First-principles data

crystal  system  functional  remark  band velocity relative to the undoped band's (corrected for the array's band folding, valence band, at the level that one hole per dopant would reach)  spectral weight kept by the unfolded band (valence band, at the level that one hole per dopant would reach) [%]  share of the band on Ga (valence band, at the level that one hole per dopant would reach) [%]  share of the band on the replaced atom before doping (valence band, at the level that one hole per dopant would reach) [%]
3C-SiC (space group F-43m) with 1.56% of the C atoms replaced by Ga (7.6×10²⁰ cm⁻³)  periodic array of neutral dopants, at the undoped r2SCAN lattice, no spin-orbit coupling  LAK on r2SCAN geometries  not checked against measurements  0.87  79  0.9  1.1